DFT results

compound	symmetry	case	theory	remark	result
iridium monosilicide	Pnma, #62	Hf impurity, rich limits set by the pure elements or spontaneous vacancies, ignoring other compounds	r2SCAN	this method missed its lab check	activation energy for Ir-vacancy-mediated diffusion at equilibrium under Ir-rich conditions, referenced to the most stable site 5.52 eV; equilibrium activation energy for diffusion by the Ir vacancy mechanism, relative to its most stable site (Si-rich limit) 2.81 eV
IrO2	P42/mnm	dissolved Mo, rich limits set by the pure elements or spontaneous vacancies, ignoring other compounds	PBEsol on r²SCAN geometries	the same calculation in r2SCAN missed its lab check; this route is in doubt	activation energy for Ir-vacancy-mediated diffusion at equilibrium under Ir-rich conditions, referenced to the most stable site 6.79 eV; equilibrium activation energy for diffusion by the Ir vacancy mechanism, relative to its most stable site (O-rich limit) 4.14 eV